When CsGeIBr<sub>2</sub> in #63 is calculated with r2SCAN+rVV10, the density ρ is 4.38 g/cm3, the energy above the lowest-energy combination of other phases is 8 meV per atom and the E<sub>coh</sub> is 2.98 eV per atom. When AuPbBi in #216 is calculated with DFT-r2SCAN, the density ρ is 11.84 g/cm3, the energy above the lowest-energy combination of other phases is 28 meV per atom, the E<sub>coh</sub> is 2.88 eV per atom and the density of states at the Fermi energy is 0.34 per eV per atom. When RbInS2 in I4/mcm is calculated with r2SCAN+rVV10, the density ρ is 4.10 g/cm3, the energy above the lowest-energy combination of other phases is 24 meV per atom and the E<sub>coh</sub> is 3.56 eV per atom. We ran rev-vdW-DF2 on calcium imide (CaNH) in #129 and found that its density ρ is 2.44 g/cm3 and its energy above the lowest-energy combination of other phases is 137 meV per atom.